Simulation summary

Zr₄Fe₂Pt₂SbAs₃ (space group No. 5), -1.5% (100) biaxial strain | vdW-DF | calculated band gap: 1.05 eV
CdSnBe₂Te₄ (space group No. 5) | DFT-PBEsol | lowest optical phonon at the zone centre (negative if imaginary): 30.05 cm⁻¹ | onset of strong absorption (10 per μm): 1.508 eV | reflectance at 589 nm: 38.89 % | refractive index at 589 nm: 3.768 | extinction coefficient at 589 nm: 1.389 | refractive index at 193 nm: 1.199